First-principles data

rev-vdW-DF2 gives the band of the rock of CH3 bonded to Si (mixed with the wag of SiH2 bonded to C and Si; the higher in wavenumber of 2 such; 2 modes per cell) at the reacting site before the step SiH2CH3* → SiH* + CH4(g) (at two bonded surface atoms (Si-SiH2CH3 and Si-H)) on Si(110) surface with all other sites capped by H (supercell cross-section 1.3 nm²) (remark: not checked against measurements) a surface-normal component of the infrared intensity per cell of 99 km/mol.
r2SCAN+rVV10 gives the band of the Si-H stretch of SiH2 bonded to two Ge (4 modes per cell) at the reacting site before the step H* + H* → H2(g) (with both atoms from the first of two neighbouring top atoms that aren't dimerised (SiH-H and SiH-H); each site atom also has an outer H) on H-covered Ge(001)-2×1, with its top layer of Si (supercell cross-section 2.6 nm²) (remark: not checked against measurements; this method's intensities are noisy on Si and Ge, and weak ones by twofold or more) a surface-normal component of the infrared intensity per cell of 37 km/mol.
PBEsol predicts that the band of the antisymmetric C-H stretch of CH3 bonded to Si (6 modes per cell) at the reacting site after the step Si-H* + SiMe3(NMe2) → Si-SiMe3* + HNMe2 on (0001)-oriented SiC (4H polytype) with one hydrogen atom bonded to each uppermost silicon atom (supercell cross-section 1.0 nm²) (remark: not checked against measurements; the product may have lower forms) has a surface-normal component of the infrared intensity per cell of 9.3 km/mol.
rev-vdW-DF2 predicts that the band of the Hf-O stretch of O bonded to two Hf (mixed with the skeletal bend at Hf bonded to two Cl and two O; one mode per cell) at the reacting site after the step O-H* + O-HfCl3* → (O)2HfCl2* + HCl (earlier: HfCl4 binds at O-H and loses Cl as HCl) on hydroxylated monoclinic HfO2(-111), with 2.3 terminal OH and 2.3 bridging OH per nm² (1.3 nm² cell) (remark: not checked against measurements; the product may have lower forms; less sure, as it couples to atoms that were held) has a surface-normal component of the infrared intensity per cell of 19 km/mol.